Calculated properties

- orthorhombic NiTiSi in Pnma, +3% biaxial strain in the (001) plane: PW91 N(E) within ~0.4 eV of E$_F$ 0.602 states/eV per atom
- tetragonal zirconium oxide: r2SCAN meta-GGA lowest optical phonon frequency at Γ (imaginary shown as negative) 102.9 cm-1, direction-averaged optical dielectric constant 5.075, orientationally averaged refractive index in the long-wavelength limit 2.253, Δn (n$_e$ − n$_o$) -0.131 [expt.: electronic permittivity 4.9 (tetragonal, orientation average); ZrO2 (baddeleyite, P21/c): size of the birefringence 0.07 (single crystal, at 589 nm); ZrO2 (tetragonal, P42/nmc): refractive index 2.05 (film, visible region, approximate)]
- Cd$_2$PCl in R3m, +1.6% biaxial strain in the (0001) plane: vdW-DF-cx mean atomic volume 28.3 Å³/atom
- InAg in R$\bar{3}$m: PBE+D3 (remark: doubtful: it includes the strain energy of another functional's geometry) formation energy per atom -0.02 eV atom⁻¹
- CdSiP$_2$ (cadmium silicon diphosphide) in P3m1: DFT-LDA formation energy per atom 0.03 eV atom⁻¹ [expt.: CdSiP2 (I-42d): formation enthalpy -108.8 kJ/mol]
- PtPdTe$_2$ in P$\bar{3}$m1: TPSS calculated band-gap energy 0.00 eV
- TaLaBa$_2$O$_6$ in Amm2: MACE-MPA-0 (machine-learned potential) mean atomic volume 18.4 Å³/atom
- tetragonal PbS4Si in I-4, at 3 GPa: DFT (PBEsol) mean atomic volume 22.2 Å³/atom
- BaFe2PAs in I4mm, +2.4% uniaxial strain along [110]: PET-OMat-S (machine-learned potential) mean atomic volume 19.4 Å³/atom
- MnP-type nickel monosilicide: GFN1-xTB (tight binding) (remark: doubtful: it relaxed to a cell whose proportions differ from the given one's by over 8%) lowest optical phonon frequency at Γ (imaginary shown as negative) 71.91 cm-1
- Zn$_3$AuSbO$_6$ in R$\bar{3}$c: SevenNet-l3i5 (machine-learned potential) (remark: without LO-TO splitting) highest optical phonon frequency at Γ 689 cm-1
- Sn2GeSi3N8 in Pm, -1.2% uniaxial strain along [001]: SevenNet-0 (machine-learned potential) mean atomic volume 12.7 Å³/atom
- MgCd2ZnO4 in P3m1: SevenNet-0 (machine-learned potential) mean atomic volume 14.6 Å³/atom
- CdPbSSe in R3m: r2SCAN+rVV10 conduction-band effective mass 0.23 mₑ
- AlTi$_3$HfN$_3$ in P$\bar{3}$m1, +0.5% uniaxial strain along [0001]: DFT (PBE) calculated band-gap energy 0.00 eV
- cubic perovskite NbSrO$_3$ in Pm$\bar{3}$m, -1.2% biaxial strain in the (001) plane: WC (remark: doubtful: it includes the strain energy of another functional's geometry) energy difference ΔE with respect to the unstrained lattice -3.040 meV atom⁻¹
- Ta2NbC3 in P-6m2, -2% uniaxial strain along [0001]: r2SCAN meta-GGA (remark: doubtful: the k-mesh, or the interpolation on it, may be too coarse) a-axis lattice constant 3.728 Å, unit-cell parameter c 12.94 Å, ⟨d$_{NN}$⟩ 2.152 Å, minimum first-shell coordination distance d$_{min}$ of C 2.150 Å, d$_{max}$ from C to its first coordination shell 2.162 Å
- Hf$_5$C$_5$O$_2$ in C2/m: MACE-MPA-0 (machine-learned potential) mean atomic volume 12.1 Å³/atom
- Al$_2$GaInO$_6$ in R3, +1% uniaxial strain along [0001]: RPBE energy difference ΔE with respect to the unstrained lattice 0.881 meV atom⁻¹, σ (uniaxial, tension positive) 2.669 GPa
- Sn$_2$ZrHfSe$_8$, 2D sheet, +3% biaxial strain in its plane: revPBE vacuum work function 5.78 eV
- Zn$_2$LiNa$_3$S$_4$ in Imm2, at 5 GPa: DFT-LDA (remark: doubtful) hole eff. mass (directional harmonic avg.) 0.693 mₑ
- Na$_2$Cs$_2$PBr in P4mm: PET-MAD-S 1.6 (machine-learned potential) bulk modulus B 15 GPa
- MnGeO4 in Cmmm, -1% biaxial strain in the (001) plane: DFT (PBE) d$_{max}$ from Ge to its first coordination shell 1.932 Å, (001) out-of-plane strain 0.623 %
- B$_2$NP in P3m1, +1% uniaxial strain along [1-100]: GW (G0W0 from PBE) calculated band-gap energy 1.08 eV